We ran DFT (PBEsol) on CrKO₂ (space group C2/m, monoclinic) and found that its avg. NN distance at the K site (6 neighbors) is 2.604 Å.
We ran DFT (PBE) on LuLaK₂S₄ (space group C2/m, monoclinic) and found that its avg. NN distance at the K site (6 neighbors) is 3.240 Å.